freestanding (001)-oriented monoclinic ZrO<sub>2</sub> (P21/c) thin film with a thickness of 6 cation layers, 2×1 cell, bare, doped with 1 La for Zr and 1 F for O per 54 Å² cell, dopants in the second cation layer
functional: r2SCAN+rVV10
remark: not checked against measurements
ECN_av(La): 7.3
average La bond length: 2.417 Å
average q<sub>Bader</sub>(La): 2.17 e
average number of cation neighbors of F: 3
average F bond length: 2.250 Å
average q<sub>Bader</sub>(F): -0.81 e